Computed values

formula  case  theory  remark  result
5-layer stack of WSe2 in AbA BcB AbA BaB CbC stacking  sites lettered from the bottom, anions in capitals  rev-vdW-DF2  not checked against measurements  VBM energy with the top-side vacuum level set to zero -5.019 eV; E_CBM − E_vac (top side) -3.978 eV
3-monolayer-thick MoS2 film stacked as AbA BaB AbA  sites lettered from the bottom, anions in capitals  HSE06 on r2SCAN+rVV10 geometries  not checked against measurements  zone-center VBM energy with the top-side vacuum level set to zero -5.848 eV; proportion of the valence-band-edge state localised in layer 1 from the bottom 21 %; proportion of the valence-band-edge state localised in layer 2 from the bottom 58 %; proportion of the valence-band-edge state localised in layer 3 from the bottom 21 %; conduction band minimum at K relative to the top vacuum level -4.220 eV; projected weight of the lowest-energy conduction band state on layer 1 from the bottom 0.00 %